Computed values

At the r2SCAN+rVV10 level, an unsupported (100) nanosheet comprising 6 cationic layers of c-HfO2 (Fm-3m) (after adsorption of 1 H2O per 25 Å² on each of the two surfaces) (remark: not checked against measurements; the film left that phase as it relaxed, and what it became depends on the search) shows a mean cation Bader charge in cation layer 1 (counted from the surface, mean of both faces) of 2.64 e, a mean cation Bader charge in cation layer 2 (counted from the surface, mean of both faces) of 2.66 e and a mean cation Bader charge in cation layer 3 (counted from the surface, mean of both faces) of 2.66 e.